Calculated properties

Task: estimate the r²SCAN+rVV10 result for the reaction NH3(g) + H* → NH2* + H2(g) (exchange with a surface group; the molecule's H atom bonds to the surface group's H atom, and the rest of the molecule stays on the surface) at a surface Ga atom on H-passivated GaN(0001) (three-quarters of the surface atoms H-terminated, A = 1.05 nm² per cell).
Answer: Bader charge of the reacting Ga atom at the transition state 1.63 e and Bader charge of the reacting N atom at the transition state -1.29 e

Task: estimate the r²SCAN+rVV10 result for the reaction PH3(g) → PH2* + H* (dissociative adsorption; PH2 goes to the Ga atom and H to the As atom) at two top atoms that surface each other across a trough (bare Ga and bare As) on clean (110)-oriented GaAs surface (cell cross-section 1.35 nm² parallel to the surface).
Answer: Bader charge of the reacting Ga atom at the transition state 0.75 e, Bader charge of the reacting As atom at the transition state -0.55 e, Bader charge of the reacting P atom at the transition state 0.77 e and Bader charge of the reacting H atom at the transition state 0.02 e